Simulation summary

Crystal	Space group	Method	Optical dielectric constant (real part, 633 nm)	Im(ε) at 633 nm
Rh3GaB	P63/mmc	r²SCAN	-5.0	27
HfCu5Al7	Imm2	r²SCAN	1.9	30
V4W4Cr	I4/mmm	r²SCAN	-0.19	26
La7Bi3N2	I4/mmm	r²SCAN+rVV10	5.8	6.0
PdAg5Au4	P4/mmm	r²SCAN	-14	6.4
CoPd3Pt4	I4/mmm	r²SCAN	-19	23
CaAg3Al2	Cmmm	r²SCAN	-5.3	11
SmCoSi3	I4mm	r²SCAN	1.7	27
MgRhGa2	Cmcm	r²SCAN	2.5	16
Y2PdSn4	Amm2	r²SCAN	1.4	23
Ca2RuZn6	P-3m1	r²SCAN	-9.4	22
ScHf2Pd3	Imma	r²SCAN	-5.1	8.8
LaScC	Pmmn	r²SCAN+rVV10	6.1	12
SrAu6Ge2	C2/m	r²SCAN	-8.1	19
SrNi2Sn	P63/mmc	r²SCAN	0.36	10
MgPd2Ga8	C2/m	r²SCAN	-14	30